Simulation summary

[r2SCAN] Ge4 La1 Ni2 Y1 (Amm2, #38), (001) plane strained biaxially by -0.75%: N(E) within ~0.2 eV of EF = 0.411 states/eV per atom, total energy per atom referenced to zero strain = 1.073 meV/atom, average in-plane stress (tensile positive) = -1.256 GPa
[PBEsol] Fe3Co6Ni2Pd4 (Cm), Cm order with 33% unlike pairs: formation energy from the elements = 0.1 eV/atom
[HSE06] Cr1 S2 (C2/m, #12), fixed TiS2 cell: maximum site-projected spin moment = 2.932 Bohr magnetons
[DD-r²SCANH] Mg1 S4 Se2 Zn5 (P3m1, #156), at a pressure of 2 GPa: calculated direct band gap = 3.296 eV